{"compound": "gas-phase dissociative ionization e⁻ + ZnEt2(thf) → ZnEt2 + THF⁺ + 2 e⁻", "system": "thf: tetrahydrofuran", "method": "r²SCAN-D4//ωB97X-D3(BJ)", "remark": "not checked against measurements", "reaction threshold energy from thermochemistry at 0 K [eV]": 9.25}